First-principles data

amorphous In-Ga-Zn oxide (In:Ga:Zn = 5:1:6), O atom (neighbours Zn at 1.98 Å (which has 4 O), In at 2.10 Å (6 O), In at 2.15 Å (6 O), In at 2.28 Å (6 O)), defect-free, quenched sample 3, 1 eV broadening, energy scale calibrated to ZnO's measured peak
functional: r2SCAN with half a core hole
remark: such values missed their lab check; a learned potential made the glass
onset of the O K-edge absorption (where the cross-section reaches 0.25 Mb): 531.43 eV
centroid of the O K-edge absorption (over 528 to 548 eV): 538.55 eV
peak energy of the O K-edge absorption (1st of 4 peaks): 534.2 eV
peak energy of the O K-edge absorption (2nd of 4 peaks): 537.4 eV
peak energy of the O K-edge absorption (3rd of 4 peaks): 540.4 eV
peak energy of the O K-edge absorption (4th of 4 peaks): 544.2 eV

non-crystalline In2O3, O atom (neighbours In at 2.05 Å (which has 6 O), In at 2.07 Å (5 O), In at 2.11 Å (6 O)), no defects, quench #1, broadening = 1 eV, energy calibrated to expt. ZnO peak
functional: r2SCAN with a full core hole
remark: such values missed their lab check; a learned potential made the glass
onset of the O K-edge absorption (where the cross-section reaches 0.25 Mb): 531.51 eV
centroid of the O K-edge absorption (over 528 to 548 eV): 538.18 eV
peak energy of the O K-edge absorption (1st of 2 peaks): 533.4 eV
peak energy of the O K-edge absorption (2nd of 2 peaks): 538.1 eV

amorphous phase of InGaZnO4 (270 K/ps quench), O atom (neighbours Ga at 1.83 Å (which has 4 O), Ga at 1.86 Å (3 O), Zn at 1.97 Å (4 O); 3.02 Å from the defect) at an O vacancy (charge 0; the missing O was bonded to 1 In, 1 Ga and 1 Zn; nearest metals Zn at 1.3 Å, Ga at 2.0 Å, In at 2.4 Å, Ga at 3.2 Å and Ga at 3.5 Å), 1 eV broadening applied, energy calibrant: measured ZnO peak
functional: r2SCAN with a full core hole
remark: such values missed their lab check; a learned potential made the glass
onset of the O K-edge absorption (where the cross-section reaches 0.25 Mb): 532.04 eV
centroid of the O K-edge absorption (over 528 to 548 eV): 538.74 eV
peak energy of the O K-edge absorption (1st of 2 peaks): 535.7 eV
peak energy of the O K-edge absorption (2nd of 2 peaks): 537.5 eV

amorphous phase of In-Ga-Zn-O with 1:3:6 cation stoichiometry, O atom (neighbours Zn at 1.98 Å (which has 4 O), Zn at 2.01 Å (3 O), Zn at 2.03 Å (4 O), In at 2.09 Å (4 O)), no defects, quench #1, broadening = 1 eV, energy calibrated to expt. ZnO peak
functional: LAK with a full core hole on r2SCAN geometries
remark: such values missed their lab check; a learned potential made the glass
onset of the O K-edge absorption (where the cross-section reaches 0.25 Mb): 532.17 eV
centroid of the O K-edge absorption (over 528 to 548 eV): 538.06 eV
peak energy of the O K-edge absorption (1st of 4 peaks): 533.6 eV
peak energy of the O K-edge absorption (2nd of 4 peaks): 536.6 eV
peak energy of the O K-edge absorption (3rd of 4 peaks): 542.4 eV
peak energy of the O K-edge absorption (4th of 4 peaks): 544.8 eV

amorphous phase of In-Ga-Zn-O with 1:1:2 cation stoichiometry, O atom (of those within 4 Å) whose 1s level changes most at an O vacancy (charge +2)
functional: LAK with a full core hole on r2SCAN geometries
remark: such values missed their lab check; a learned potential made the glass; some sites aren't minima in HSE06; most sites include a lasting rearrangement of the glass
onset of the O K-edge absorption (where the cross-section reaches 0.25 Mb, with 1 eV broadening, calibrated to ZnO's measured peak, mean over 16 sites): 531.65 eV
onset of the O K-edge absorption (where the cross-section reaches 0.25 Mb, with 1 eV broadening, calibrated to ZnO's measured peak, lowest of 16 sites): 530.80 eV
onset of the O K-edge absorption (where the cross-section reaches 0.25 Mb, with 1 eV broadening, calibrated to ZnO's measured peak, highest of 16 sites): 532.70 eV
scatter (1σ) of the onset of the O K-edge absorption (over 16 sites): 0.53 eV
centroid of the O K-edge absorption (over 528 to 548 eV, with 1 eV broadening, calibrated to ZnO's measured peak, mean over 16 sites): 538.39 eV
centroid of the O K-edge absorption (over 528 to 548 eV, with 1 eV broadening, calibrated to ZnO's measured peak, lowest of 16 sites): 537.97 eV

amorphous phase of In-Ga-Zn-O with 3:1:1 cation stoichiometry, O atom (neighbours Zn at 1.99 Å (which has 4 O), In at 2.14 Å (6 O), In at 2.23 Å (6 O), In at 2.35 Å (6 O)), no defects, quench #2, broadening = 1 eV, energy calibrated to expt. ZnO peak
functional: LAK with a full core hole on r2SCAN geometries
remark: such values missed their lab check; a learned potential made the glass
onset of the O K-edge absorption (where the cross-section reaches 0.25 Mb): 531.74 eV
centroid of the O K-edge absorption (over 528 to 548 eV): 538.21 eV
peak energy of the O K-edge absorption (1st of 3 peaks): 533.4 eV
peak energy of the O K-edge absorption (2nd of 3 peaks): 537.2 eV
peak energy of the O K-edge absorption (3rd of 3 peaks): 539.8 eV

amorphous In-Zn mixed oxide with a molar In-to-Zn ratio of 1:3, O atom (neighbours Zn at 1.91 Å (which has 4 O), Zn at 2.06 Å (5 O), Zn at 2.08 Å (4 O), In at 2.15 Å (5 O)), no defects, quench #1, broadening = 1 eV, energy calibrated to expt. ZnO peak
functional: r2SCAN with a full core hole
remark: such values missed their lab check; a learned potential made the glass
onset of the O K-edge absorption (where the cross-section reaches 0.25 Mb): 531.46 eV
centroid of the O K-edge absorption (over 528 to 548 eV): 538.54 eV
peak energy of the O K-edge absorption (1st of 3 peaks): 533.9 eV
peak energy of the O K-edge absorption (2nd of 3 peaks): 538.1 eV
peak energy of the O K-edge absorption (3rd of 3 peaks): 541.1 eV

amorphous phase of In-Ga-Zn-O with 2:1:1 cation stoichiometry, mean spectrum of 8 random O atoms, no defects, quench #2, broadening = 1 eV, energy calibrated to expt. ZnO peak
functional: r2SCAN with half a core hole
remark: such values missed their lab check; a learned potential made the glass
onset of the O K-edge absorption (where the cross-section reaches 0.25 Mb): 531.65 eV
centroid of the O K-edge absorption (over 528 to 548 eV): 538.78 eV
peak energy of the O K-edge absorption (1st of 2 peaks): 534.9 eV
peak energy of the O K-edge absorption (2nd of 2 peaks): 538.0 eV

amorphous In-Ga-Zn oxide (In:Ga:Zn = 5:1:3), O atom (neighbours Zn at 1.99 Å (which has 4 O), Zn at 1.99 Å (4 O), Ga at 2.05 Å (5 O), In at 2.10 Å (5 O)), defect-free, quenched sample 3, 1 eV broadening, energy scale calibrated to ZnO's measured peak
functional: r2SCAN with half a core hole
remark: such values missed their lab check; a learned potential made the glass
onset of the O K-edge absorption (where the cross-section reaches 0.25 Mb): 531.79 eV
centroid of the O K-edge absorption (over 528 to 548 eV): 539.08 eV
peak energy of the O K-edge absorption (1st of 4 peaks): 534.1 eV
peak energy of the O K-edge absorption (2nd of 4 peaks): 538.2 eV
peak energy of the O K-edge absorption (3rd of 4 peaks): 540.7 eV
peak energy of the O K-edge absorption (4th of 4 peaks): 543.5 eV

amorphous In-Zn mixed oxide with a molar In-to-Zn ratio of 1:1, O atom (neighbours Zn at 1.91 Å (which has 5 O), In at 2.16 Å (6 O), In at 2.21 Å (6 O), In at 2.26 Å (6 O)), no defects, quench #4, broadening = 1 eV, energy calibrated to expt. ZnO peak
functional: LAK with a full core hole on r2SCAN geometries
remark: such values missed their lab check; a learned potential made the glass
onset of the O K-edge absorption (where the cross-section reaches 0.25 Mb): 531.61 eV
centroid of the O K-edge absorption (over 528 to 548 eV): 538.39 eV
peak energy of the O K-edge absorption (1st of 2 peaks): 533.7 eV
peak energy of the O K-edge absorption (2nd of 2 peaks): 539.1 eV

amorphous phase of In-Ga-Zn-O with 10:1:1 cation stoichiometry, O atom (neighbours In at 2.11 Å (which has 6 O), In at 2.12 Å (6 O), In at 2.14 Å (5 O), In at 2.32 Å (6 O); 3.54 Å from the defect) at an O vacancy (charge +2; the missing O was bonded to 3 In; nearest metals In at 1.9 Å, In at 2.2 Å, In at 2.6 Å, In at 3.5 Å and In at 3.7 Å), 1 eV broadening applied, energy calibrant: measured ZnO peak
functional: LAK with a full core hole on r2SCAN geometries
remark: such values missed their lab check; a learned potential made the glass; the structure isn't a minimum in HSE06; includes a lasting rearrangement of the glass
onset of the O K-edge absorption (where the cross-section reaches 0.25 Mb): 531.73 eV
centroid of the O K-edge absorption (over 528 to 548 eV): 538.42 eV
peak energy of the O K-edge absorption (1st of 2 peaks): 533.7 eV
peak energy of the O K-edge absorption (2nd of 2 peaks): 538.7 eV

amorphous phase of In-Ga-Zn-O with 1:1:4 cation stoichiometry, O atom (neighbours Zn at 1.93 Å (which has 4 O), Zn at 1.96 Å (4 O), Zn at 1.97 Å (4 O), Zn at 2.03 Å (4 O)), defect-free melt-quenched model 4, after rearrangement to a lower-energy configuration, 1 eV broadening, energies calibrated against the measured peak of ZnO
functional: LAK with a full core hole on r2SCAN geometries
remark: such values missed their lab check; a learned potential made the glass
onset of the O K-edge absorption (where the cross-section reaches 0.25 Mb): 532.15 eV
centroid of the O K-edge absorption (over 528 to 548 eV): 538.50 eV
peak energy of the O K-edge absorption (1st of 3 peaks): 536.1 eV
peak energy of the O K-edge absorption (2nd of 3 peaks): 539.3 eV
peak energy of the O K-edge absorption (3rd of 3 peaks): 546.1 eV

amorphous In-Ga oxide (In:Ga = 3:1), O atom (neighbours Ga at 2.00 Å (which has 5 O), In at 2.09 Å (5 O), In at 2.14 Å (6 O), In at 2.18 Å (5 O)), defect-free, quenched sample 1, 1 eV broadening, energy scale calibrated to ZnO's measured peak
functional: LAK with a full core hole on r2SCAN geometries
remark: such values missed their lab check; a learned potential made the glass
onset of the O K-edge absorption (where the cross-section reaches 0.25 Mb): 531.74 eV
centroid of the O K-edge absorption (over 528 to 548 eV): 538.76 eV
peak energy of the O K-edge absorption (1st of 3 peaks): 533.4 eV
peak energy of the O K-edge absorption (2nd of 3 peaks): 537.8 eV
peak energy of the O K-edge absorption (3rd of 3 peaks): 541.1 eV

amorphous phase of In-Ga-Zn-O with 2:1:2 cation stoichiometry, O atom (neighbours Zn at 2.00 Å (which has 4 O), In at 2.09 Å (6 O), In at 2.10 Å (5 O)), no defects, quench #1, broadening = 1 eV, energy calibrated to expt. ZnO peak
functional: LAK with a full core hole on r2SCAN geometries
remark: such values missed their lab check; a learned potential made the glass
onset of the O K-edge absorption (where the cross-section reaches 0.25 Mb): 530.96 eV
centroid of the O K-edge absorption (over 528 to 548 eV): 538.22 eV
peak energy of the O K-edge absorption (1st of 3 peaks): 533.3 eV
peak energy of the O K-edge absorption (2nd of 3 peaks): 537.2 eV
peak energy of the O K-edge absorption (3rd of 3 peaks): 542.7 eV

amorphous In-Ga-Zn oxide (In:Ga:Zn = 4:2:3), O atom (neighbours In at 2.05 Å (which has 4 O), In at 2.07 Å (6 O), In at 2.10 Å (5 O); 2.6 Å from the defect) at an O vacancy (charge 0; the missing O was bonded to 1 In, 1 Ga and 1 Zn; nearest metals Ga at 1.5 Å, Zn at 1.6 Å, In at 2.1 Å, In at 3.2 Å and In at 3.4 Å), 1 eV broadening, energy scale calibrated to ZnO's measured peak
functional: r2SCAN with a full core hole
remark: such values missed their lab check; a learned potential made the glass
onset of the O K-edge absorption (where the cross-section reaches 0.25 Mb): 531.19 eV
centroid of the O K-edge absorption (over 528 to 548 eV): 538.46 eV
peak energy of the O K-edge absorption (1st of 4 peaks): 532.6 eV
peak energy of the O K-edge absorption (2nd of 4 peaks): 536.0 eV
peak energy of the O K-edge absorption (3rd of 4 peaks): 538.0 eV
peak energy of the O K-edge absorption (4th of 4 peaks): 547.2 eV

amorphous In-Ga-Zn oxide (In:Ga:Zn = 4:1:1), O atom (neighbours Ga at 1.96 Å (which has 4 O), Zn at 2.01 Å (4 O), In at 2.05 Å (4 O); 1.81 Å from the defect) at an O vacancy (charge +2; the missing O was bonded to 3 In and 1 Ga; nearest metals Ga at 1.6 Å, In at 2.1 Å, In at 2.5 Å, In at 2.8 Å and In at 3.3 Å), 1 eV broadening, energy scale calibrated to ZnO's measured peak
functional: r2SCAN with half a core hole
remark: such values missed their lab check; a learned potential made the glass
onset of the O K-edge absorption (where the cross-section reaches 0.25 Mb): 531.15 eV
centroid of the O K-edge absorption (over 528 to 548 eV): 538.68 eV
peak energy of the O K-edge absorption (1st of 4 peaks): 534.8 eV
peak energy of the O K-edge absorption (2nd of 4 peaks): 538.4 eV
peak energy of the O K-edge absorption (3rd of 4 peaks): 542.2 eV
peak energy of the O K-edge absorption (4th of 4 peaks): 545.9 eV

amorphous In-Ga mixed oxide with a molar In-to-Ga ratio of 1:1, O atom (neighbours Ga at 1.87 Å (which has 4 O), In at 2.15 Å (6 O), In at 2.19 Å (6 O); 3.26 Å from the defect) at an O vacancy (charge +2; the missing O was bonded to 1 In and 2 Ga; nearest metals Ga at 1.8 Å, In at 2.3 Å, Ga at 2.7 Å, Ga at 2.8 Å and In at 3.2 Å), 1 eV broadening applied, energy calibrant: measured ZnO peak
functional: r2SCAN with a full core hole
remark: such values missed their lab check; a learned potential made the glass; includes a lasting rearrangement of the glass
onset of the O K-edge absorption (where the cross-section reaches 0.25 Mb): 531.39 eV
centroid of the O K-edge absorption (over 528 to 548 eV): 538.59 eV
peak energy of the O K-edge absorption (1st of 2 peaks): 533.4 eV
peak energy of the O K-edge absorption (2nd of 2 peaks): 538.2 eV

non-crystalline Ga2O3, O atom (neighbours Ga at 1.83 Å (which has 4 O), Ga at 1.91 Å (5 O), Ga at 1.94 Å (5 O)), no defects, quench #3, broadening = 1 eV, energy calibrated to expt. ZnO peak
functional: LAK with a full core hole on r2SCAN geometries
remark: such values missed their lab check; a learned potential made the glass
onset of the O K-edge absorption (where the cross-section reaches 0.25 Mb): 532.63 eV
centroid of the O K-edge absorption (over 528 to 548 eV): 539.07 eV
peak energy of the O K-edge absorption (1st of 3 peaks): 534.2 eV
peak energy of the O K-edge absorption (2nd of 3 peaks): 538.3 eV
peak energy of the O K-edge absorption (3rd of 3 peaks): 542.1 eV

amorphous phase of In-Ga-Zn-O with 2:2:1 cation stoichiometry, random O atom, without defects
functional: LAK with a full core hole on r2SCAN geometries
remark: such values missed their lab check; a learned potential made the glass
onset of the O K-edge absorption (where the cross-section reaches 0.25 Mb, with 1 eV broadening, calibrated to ZnO's measured peak, mean over 32 sites): 531.81 eV
onset of the O K-edge absorption (where the cross-section reaches 0.25 Mb, with 1 eV broadening, calibrated to ZnO's measured peak, lowest of 32 sites): 530.79 eV
onset of the O K-edge absorption (where the cross-section reaches 0.25 Mb, with 1 eV broadening, calibrated to ZnO's measured peak, highest of 32 sites): 533.32 eV
scatter (1σ) of the onset of the O K-edge absorption (over 32 sites): 0.52 eV
onset of the O K-edge absorption (where the cross-section reaches 0.25 Mb, with 1 eV broadening, calibrated to ZnO's measured peak, mean over the 7 sites where it's bonded to 2 In and 1 Ga): 531.74 eV
onset of the O K-edge absorption (where the cross-section reaches 0.25 Mb, with 1 eV broadening, calibrated to ZnO's measured peak, mean over the 3 sites where it's bonded to 3 In and 1 Zn): 531.77 eV